Calculations on a (021) slab of K7CuSc8Cl16F16 (space group Fmm2) with r2SCAN yield a surface energy of 0.39 J m⁻².

With PBEsol, we obtain for 0.92 µm of Ga4AsP3, doped to 1e15 cm⁻³ a formation energy relative to the binaries of 6.5 meV/atom.

With VASP (PBEsol with hybrid band edges), we obtain for Ge:Ga (N_Ga = 10^20.15 cm⁻³, T_growth = 900 °C) a log₁₀ of the valence-band hole concentration in cm⁻³ of 20.15, a log₁₀(compensating charge density/cm⁻³) of 13.8 and a supersaturation expressed as a chemical potential difference of -0.376 eV.

With r2SCAN, we obtain for KCuSe (space group P6_3/mmc) a heat of formation of -0.81 eV per atom.